We ran DFT (r2SCAN) on orthorhombic Nb2ZrN3 (Immm, orthorhombic) (-1% biaxial strain parallel to (001)) and found that its lattice constant a is 3.120 Å, its lattice constant b is 4.395 Å, its lattice constant c is 9.723 Å, its density is 7.946 g/cm³, its mean distance to the nearest neighbour is 2.198 Å and its shortest distance from Zr to its first shell of neighbours is 2.198 Å. We ran DFT (PBE) on tetragonal TaTiBa2O6 (P4/mmm, tetragonal) (-2.25% biaxial strain parallel to (001)) and found that its lattice constant a is 3.984 Å, its lattice constant c is 8.304 Å, its density is 7.554 g/cm³, its mean distance to the nearest neighbour is 2.162 Å, its shortest distance from Ba to its first shell of neighbours is 2.793 Å and its longest distance from Ba to its first shell of neighbours is 2.963 Å. We ran DFT (PBE) on trigonal Co9TiTa2 (P-3m1, trigonal) (-1.2% strain applied along the [0001] axis) and found that its lattice constant a is 5.126 Å, its lattice constant c is 6.182 Å, its density is 11.10 g/cm³, its mean distance to the nearest neighbour is 2.523 Å, its shortest distance from Ti to its first shell of neighbours is 2.515 Å and its longest distance from Ti to its first shell of neighbours is 2.563 Å. We ran DFT (PBEsol) on orthorhombic AlCd2AgS4 (Pmn21, orthorhombic) (+3% biaxial strain parallel to (001)) and found that its lattice constant a is 8.288 Å, its lattice constant b is 7.073 Å, its lattice constant c is 6.402 Å, its density is 4.317 g/cm³, its mean distance to the nearest neighbour is 2.375 Å and its shortest distance from S to its first shell of neighbours is 2.264 Å.